gas-phase oxidative addition RhCp(CO) + SiH4 → RhH(SiH3)Cp(CO) / collision theory for hard spheres 5 Å across (remark: not checked against measurements; no saddle was found, and the real rate may be far lower; may be far slower at low pressure) / log10 k<sub>∞</sub> at 100 °C (upper limit, k<sub>∞</sub> in cm³ molecule⁻¹ s⁻¹) -9.4 / log10 k<sub>∞</sub> at 200 °C (upper limit, k<sub>∞</sub> in cm³ molecule⁻¹ s⁻¹) -9.3 / log10 k<sub>∞</sub> at 300 °C (upper limit, k<sub>∞</sub> in cm³ molecule⁻¹ s⁻¹) -9.3 / log10 k<sub>∞</sub> at 400 °C (upper limit, k<sub>∞</sub> in cm³ molecule⁻¹ s⁻¹) -9.2
ligand-exchange reaction TiCl<sub>4</sub> + Al(N(CH<sub>3</sub>)<sub>2</sub>)3 → Ti(N(CH<sub>3</sub>)<sub>2</sub>)Cl<sub>3</sub> + Al(N(CH<sub>3</sub>)<sub>2</sub>)2Cl in the gas phase / collision theory for hard spheres 5 Å across (remark: not checked against measurements; no saddle was found, and the real rate may be far lower; the pair may be trapped as a complex) / log10 k<sub>∞</sub> at 100 °C (upper limit, k<sub>∞</sub> in cm³ molecule⁻¹ s⁻¹) -9.6 / log10 k<sub>∞</sub> at 200 °C (upper limit, k<sub>∞</sub> in cm³ molecule⁻¹ s⁻¹) -9.6 / log10 k<sub>∞</sub> at 300 °C (upper limit, k<sub>∞</sub> in cm³ molecule⁻¹ s⁻¹) -9.5 / log10 k<sub>∞</sub> at 400 °C (upper limit, k<sub>∞</sub> in cm³ molecule⁻¹ s⁻¹) -9.5
bimolecular oxidative-addition reaction between Ru(CH<sub>2</sub>CHCHCH<sub>2</sub>)(CO)<sub>2</sub>(g) and HI(g) producing RuH(CH<sub>2</sub>CHCHCH<sub>2</sub>)I(CO)<sub>2</sub>(g) / collision theory for hard spheres 5 Å across (remark: not checked against measurements; no saddle was found, and the real rate may be far lower; may be far slower at low pressure) / log10 k<sub>∞</sub> at 100 °C (upper limit, k<sub>∞</sub> in cm³ molecule⁻¹ s⁻¹) -9.6 / log10 k<sub>∞</sub> at 200 °C (upper limit, k<sub>∞</sub> in cm³ molecule⁻¹ s⁻¹) -9.6 / log10 k<sub>∞</sub> at 300 °C (upper limit, k<sub>∞</sub> in cm³ molecule⁻¹ s⁻¹) -9.5 / log10 k<sub>∞</sub> at 400 °C (upper limit, k<sub>∞</sub> in cm³ molecule⁻¹ s⁻¹) -9.5
the gas-phase ligand exchange ZnCl2 + AlH(CH3)2 → ZnHCl + Al(CH3)2Cl / collision theory for hard spheres 5 Å across (remark: not checked against measurements; no saddle was found, and the real rate may be far lower) / log10 k<sub>∞</sub> at 100 °C (upper limit, k<sub>∞</sub> in cm³ molecule⁻¹ s⁻¹) -9.5 / log10 k<sub>∞</sub> at 200 °C (upper limit, k<sub>∞</sub> in cm³ molecule⁻¹ s⁻¹) -9.4 / log10 k<sub>∞</sub> at 300 °C (upper limit, k<sub>∞</sub> in cm³ molecule⁻¹ s⁻¹) -9.4 / log10 k<sub>∞</sub> at 400 °C (upper limit, k<sub>∞</sub> in cm³ molecule⁻¹ s⁻¹) -9.3
TaF<sub>5</sub> + Al(CH<sub>3</sub>)<sub>2</sub>Cl → TaClF<sub>4</sub> + Al(CH<sub>3</sub>)<sub>2</sub>F (gas-phase ligand exchange) / collision-limit rate theory on r²SCAN-D4//ωB97X-D3(BJ) (remark: not checked against measurements; no saddle was found, and the real rate may be far lower; the pair may be trapped as a complex) / log10 k<sub>∞</sub> at 100 °C (upper limit, k<sub>∞</sub> in cm³ molecule⁻¹ s⁻¹) -10.3 / log10 k<sub>∞</sub> at 200 °C (upper limit, k<sub>∞</sub> in cm³ molecule⁻¹ s⁻¹) -10.0 / log10 k<sub>∞</sub> at 300 °C (upper limit, k<sub>∞</sub> in cm³ molecule⁻¹ s⁻¹) -9.9 / log10 k<sub>∞</sub> at 400 °C (upper limit, k<sub>∞</sub> in cm³ molecule⁻¹ s⁻¹) -9.8
Ta(CH<sub>3</sub>)<sub>3</sub>Cl<sub>2</sub> + AlH<sub>3</sub> → TaH(CH<sub>3</sub>)<sub>3</sub>Cl + AlH<sub>2</sub>Cl (gas-phase ligand exchange) / collision-limit rate theory on ωB97M-V//ωB97X-D3(BJ) (remark: not checked against measurements; no saddle was found, and the real rate may be far lower) / log10 k<sub>∞</sub> at 100 °C (upper limit, k<sub>∞</sub> in cm³ molecule⁻¹ s⁻¹) -10.6 / log10 k<sub>∞</sub> at 200 °C (upper limit, k<sub>∞</sub> in cm³ molecule⁻¹ s⁻¹) -10.0 / log10 k<sub>∞</sub> at 300 °C (upper limit, k<sub>∞</sub> in cm³ molecule⁻¹ s⁻¹) -9.7 / log10 k<sub>∞</sub> at 400 °C (upper limit, k<sub>∞</sub> in cm³ molecule⁻¹ s⁻¹) -9.5
NbF<sub>5</sub> + AlI<sub>3</sub> → NbF<sub>4</sub>I + AlFI<sub>2</sub> (gas-phase ligand exchange) / collision-limit rate theory on PW6B95-D3(BJ)//ωB97X-D3(BJ) (remark: not checked against measurements; no saddle was found, and the real rate may be far lower) / log10 k<sub>∞</sub> at 100 °C (upper limit, k<sub>∞</sub> in cm³ molecule⁻¹ s⁻¹) -9.9 / log10 k<sub>∞</sub> at 200 °C (upper limit, k<sub>∞</sub> in cm³ molecule⁻¹ s⁻¹) -9.8 / log10 k<sub>∞</sub> at 300 °C (upper limit, k<sub>∞</sub> in cm³ molecule⁻¹ s⁻¹) -9.7 / log10 k<sub>∞</sub> at 400 °C (upper limit, k<sub>∞</sub> in cm³ molecule⁻¹ s⁻¹) -9.7
CuI + Al(CH<sub>3</sub>)<sub>3</sub> → Cu(CH<sub>3</sub>) + Al(CH<sub>3</sub>)<sub>2</sub>I (gas-phase ligand exchange) / collision-limit rate theory on PBE0-D3(BJ)//ωB97X-D3(BJ) (remark: not checked against measurements; no saddle was found, and the real rate may be far lower; the pair may be trapped as a complex) / log10 k<sub>∞</sub> at 100 °C (upper limit, k<sub>∞</sub> in cm³ molecule⁻¹ s⁻¹) -12.5 / log10 k<sub>∞</sub> at 200 °C (upper limit, k<sub>∞</sub> in cm³ molecule⁻¹ s⁻¹) -11.7 / log10 k<sub>∞</sub> at 300 °C (upper limit, k<sub>∞</sub> in cm³ molecule⁻¹ s⁻¹) -11.2 / log10 k<sub>∞</sub> at 400 °C (upper limit, k<sub>∞</sub> in cm³ molecule⁻¹ s⁻¹) -10.9
Ni(CH<sub>2</sub>CHCH<sub>2</sub>)<sub>2</sub> + Al(CH<sub>3</sub>)<sub>3</sub> → Ni(CH<sub>2</sub>CHCH<sub>2</sub>)(CH<sub>3</sub>) + Al(CH<sub>2</sub>CHCH<sub>2</sub>)(CH<sub>3</sub>)<sub>2</sub> (gas-phase ligand exchange) / collision-limit rate theory on CCSD(T)//ωB97X-D3(BJ) (remark: not checked against measurements; no saddle was found, and the real rate may be far lower; a large T1 diagnostic; one step's saddle wasn't found in DFT) / log10 k<sub>∞</sub> at 100 °C (upper limit, k<sub>∞</sub> in cm³ molecule⁻¹ s⁻¹) -29.3 / log10 k<sub>∞</sub> at 200 °C (upper limit, k<sub>∞</sub> in cm³ molecule⁻¹ s⁻¹) -24.6 / log10 k<sub>∞</sub> at 300 °C (upper limit, k<sub>∞</sub> in cm³ molecule⁻¹ s⁻¹) -21.6 / log10 k<sub>∞</sub> at 400 °C (upper limit, k<sub>∞</sub> in cm³ molecule⁻¹ s⁻¹) -19.4
gas-phase ligand exchange Al(CH3)2Cl + Al(CH3)2Cl → Al(CH3)Cl2 + Al(CH3)3 / collision-limit rate theory on PW6B95-D3(BJ)//ωB97X-D3(BJ) (remark: not checked against measurements; no saddle was found, and the real rate may be far lower) / log10 k<sub>∞</sub> at 100 °C (upper limit, k<sub>∞</sub> in cm³ molecule⁻¹ s⁻¹) -12.4 / log10 k<sub>∞</sub> at 200 °C (upper limit, k<sub>∞</sub> in cm³ molecule⁻¹ s⁻¹) -11.9 / log10 k<sub>∞</sub> at 300 °C (upper limit, k<sub>∞</sub> in cm³ molecule⁻¹ s⁻¹) -11.5 / log10 k<sub>∞</sub> at 400 °C (upper limit, k<sub>∞</sub> in cm³ molecule⁻¹ s⁻¹) -11.2